Simulation summary

MACE-MPA-0 (machine-learned potential) gives FeIr4Mg3 (P4/mmm, tetragonal) a lowest optical phonon frequency at Γ (imaginary shown as negative) of 69.13 cm^-1.
rVV10 gives C5H13Cl3N2Mn (P21) a lowest optical phonon frequency at Γ (imaginary shown as negative) of 34.95 cm^-1.
GGA-PBEsol predicts that Ca4NiSe6 (R-3c, rhombohedral) has a lowest optical phonon frequency at Γ (imaginary shown as negative) of 21.66 cm^-1.
EAM (force field) predicts that ZrTaMo4 (Cmmm, orthorhombic) has a lowest optical phonon frequency at Γ (imaginary shown as negative) of 114.5 cm^-1.